First-principles data

formula; symmetry; functional; bulk modulus B [GPa]
B4 Ni1; R3̄m, No. 166; SG4; 265
Bi1 Br6 K1 Sr1; P312, No. 149; DFT-HSE06; 10
Cs3AsS3; R3m; PET-MAD-S 1.6+D3(BJ) (machine-learned potential); 17
Cu1 Ga1 O6 Sn2; R3, No. 146; DFT-PBEsol; 157
Pb7 Se2 Te5; C2/m, No. 12; MACE-MPA-0 (machine-learned potential); 39
Al3 C4 Si2 Zr3; P3̄m1, No. 164; DFT-PBEsol; 152
Y2CuZnSb2O2; P-4m2; DFT-PBEsol; 79
BaPtF; R-3m; DFT-PBEsol; 79
ordered Ta₀.₅Nb₀.₅W₃; P4/mmm, No. 123; MACE-MPA-0 (machine-learned potential); 348
Hg6S2Te3Se; Cm; Stillinger-Weber (force field); 49
Cd1 P2 Rb4; R3̄m, No. 166; SevenNet-0 (machine-learned potential); 13
F2 H1 Tl1; R3̄m, No. 166; PET-MAD-S 1.6 (machine-learned potential); 24
Hf4CuGa; I422; MACE-MPA-0 (machine-learned potential); 118
Ag1 Pd2 V1; Fmmm, No. 69; DFT-PBEsol; 179
ordered LiZnAs₀.₇₅P₀.₂₅; Cm, No. 8; DFT-PBEsol; 65
Sr2ZnSbBi; Cmc21; PET-OMat-S (machine-learned potential); 30